Calculated properties

According to DFT-PBEsol, KCdSbBr3Cl3 in P1 has a polycrystalline shear wave velocity of 1.187 km s⁻¹ and a Debye characteristic temperature from elastic data of 124.1 K. According to DFT-PBEsol, tetragonal NbPt2Ni in I-4m2 has a ΔHf of -0.6 eV atom⁻¹. According to DFT (LDA), Mo2Cr3Fe in R-3m (at 8 GPa) has a calculated Eg of 0.0 eV. According to r2SCAN+SOC, hexagonal HfCu2 in P6/mmm has a ΔHf of -0.1 eV atom⁻¹. According to SevenNet-l3i5 (machine-learned potential), LaLuCN2O2 in P3m1 has a ΔHf of -2.2 eV atom⁻¹. According to r2SCAN+D3(BJ)-ATM, tetragonal CaBeF4 in I4_1/a has a mean high-frequency relative permittivity of 2.139, a static refractive index n(0) averaged over directions of 1.462 and a Δn (ne − no) of 0.005. As measured, CaBeF4 (I41/amd) has a refractive index of 1.393 (at 589 nm, greatest principal value). At the DFT-PBEsol level, orthorhombic ordered Nb0.25Ta0.75 in Immm (P = 8 GPa) shows a lowest zone-centre optic mode frequency (negative when imaginary) of 107.7 cm^-1. According to DFT-PBEsol, AgAlS2 in P3m1 has a lowest zone-centre optic mode frequency (negative when imaginary) of 46.54 cm^-1, a mean high-frequency relative permittivity of 8.078, a static refractive index n(0) averaged over directions of 2.842 and a Δn (ne − no) of 0.188. In the lab, AgAlS2 (chalcopyrite, I-42d) shows a refractive index of 2.3. According to MACE-MPA-0 (machine-learned potential), hexagonal MoP in P-6m2 (sheared by +1.5% between the [11-20] and [1-100] axes) has a lowest zone-centre optic mode frequency (negative when imaginary) of 197.6 cm^-1. At the DFT-HSE06 level, trigonal PtNiCuAl3 in P3m1 (-2.4% uniaxial deformation along [1-100]) shows a mean atomic volume of 13 Å3/atom. At the DFT-HSE06 level, hexagonal Ta4Mo3 in P6/mmm shows a C33 of 365.0 GPa, a C44 of 46.43 GPa, a Poisson's ratio (Hill) of 0.360, a longitudinal sound velocity vl (polycrystalline) of 4.864 km s⁻¹, a polycrystalline shear wave velocity of 2.276 km s⁻¹ and a Debye characteristic temperature from elastic data of 294.6 K. According to DFT-r2SCAN, Y3O4I in P4/mmm has an average electron effective mass of 0.84 m0.